Within HSE06, MnPtRhO$_{6}$ (P$\bar{3}$1c, trigonal) is found to have a computed band gap of 0.47 eV.